Calculated properties

| formula | case | theory | remark | result |
|---|---|---|---|---|
| zinc-blende aluminium antimonide | lithium incorporated on the aluminum sublattice | r²SCAN+rVV10 with HSE06 band edges + a polaron self-interaction correction | spin-orbit coupling matters here, and is left out; may be too deep | (−/2−) level relative to the valence band maximum 0.62 eV; (−/2−) level's depth below the conduction band minimum 1.13 eV |
| gaseous Rh(cod) | name: (1,5-cyclooctadiene)rhodium | G0W0@ωB97X-D3(BJ)//ωB97X-D3(BJ) | not checked against measurements | IE of occupied level 19, numbered from the top with degenerate levels merged 17.0 eV; IE of occupied level 20, numbered from the top with degenerate levels merged 17.9 eV; IE of occupied level 21, numbered from the top with degenerate levels merged 19.2 eV; IE of occupied level 22, numbered from the top with degenerate levels merged 21.2 eV; IE of occupied level 23, numbered from the top with degenerate levels merged 21.8 eV; IE of occupied level 24, numbered from the top with degenerate levels merged 24.0 eV |
| amorphous In-Ga-Zn oxide (In:Ga:Zn = 3:1:1) | In atom (with a share of the trapped electrons; neighbours O at 2.11, 2.17, 2.40 and 2.42 Å; nearest metal Zn at 2.57 Å; 2.39 Å from the defect) at an O vacancy holding one H (charge -1; as H on metal; the missing O was bonded to 2 In and 2 Zn; nearest metals Zn at 1.7 Å, Zn at 1.9 Å, In at 2.4 Å, Zn at 2.5 Å and Ga at 3.2 Å) | LAK ΔSCF on r²SCAN geometries | not checked against measurements; a learned potential made the glass; it may ionize in a larger cell; metals trap two of the electrons, and in HSE06 such forms are almost never as stable as charge +1; includes a lasting rearrangement of the glass; without the cell's charged background, about 0.2 eV higher per unit of positive charge | XPS chemical shift ΔE_b of the In 3d level relative to its mean in the defect-free film -0.57 eV |
| gas-phase dissociative electron attachment e⁻ + Sc(NH2)(NEtMe)2 → Sc(NH2)(NEtMe) + NEtMe⁻ | - | r²SCAN-D4//ωB97X-D3(BJ) | not checked against measurements | thermodynamic energy threshold E_thr at 0 K 3.01 eV |
| O vacancy with added 2 F near the interface of SiO2 on Si0.75Ge0.25(110) strained to Si | 0.3 Å into the amorphous SiO2 from interface 1 | HISS | one site in one model; not checked against measurements | energy released on binding 2 free F atoms at constant charge 0 9.89 eV; binding energy w.r.t. 2 gas-phase F atoms (positive when bound), Fermi level at the valence band edge of Si0.75Ge0.25 9.89 eV; E_b relative to 2 isolated F atoms (E_b > 0 if bound), E_F at midgap of Si0.75Ge0.25 9.89 eV; dissociation energy into 2 free F atoms, Fermi level at the CBM of Si0.75Ge0.25 9.89 eV |
| bare C54-phase TiSi2(001) | surface Si atom (bonded to 4 Ti and 3 Si, and to Zn of the adsorbate; level with the adsorbate-free surface's top heavy atom; one of 2 alike) beside intact adsorbed ZnMe2, coverage 0.64 per nm² | PBEsol ΔSCF on r²SCAN+rVV10 geometries | its lab check passed, but had no case like this; the thin slab distorts; the surface is metastable, as it has a lower form | Si 2p3/2 BE (vs. E_F, one-point calibration to experiment) 99.17 eV; Si 2p3/2 BE shift from the substrate signal 0.02 eV |
| fluorinated α-Al2O3(0001), θ(F) = 10.2 nm⁻² | reaction Al* + 3 F* + 2 CH3CN(g) → Al vacancy + AlF3(CH3CN)2(g) at a top Al atom (originally bonded to 3 F and 3 O), in a rebuilt form of the surface, 1.37 nm² cell | RPBE//r²SCAN+rVV10 | not checked against measurements; the surface has many rebuilt forms, and lower ones may exist | energy of the overall reaction per atom removed 1.46 eV |
| amorphous HfO2 on amorphous SiO2 | Si atom (bonded to 1 H at 1.45 Å and 3 O at 1.63 to 1.64 Å; bonded to the added H; 0.6 Å into the amorphous SiO2 from the interface) at interstitial H (charge -1; 1.5 Å into the amorphous SiO2 from the interface) in a stack | HSE06 ΔSCF | atoms' shifts narrowly missed their lab check; one small model of the interface; the frozen core made Si's shifts 12% too large in test molecules | Si 2p XPS peak shift toward higher binding energy from the average position inside the amorphous SiO2 before the defect is introduced -1.66 eV |